First-principles data

Q: What does revPBE give for BAs (No. 225) (remark: doubtful: it includes the strain energy of another functional's geometry)?
A: The energy difference ΔE with respect to the zincblende phase is 900.2 meV atom⁻¹.

Q: What does rev-vdW-DF2 give for Sn4SiGe5 (Imm2)?
A: The density of states within about 0.2 eV of the Fermi energy is 0.091 states/eV per atom.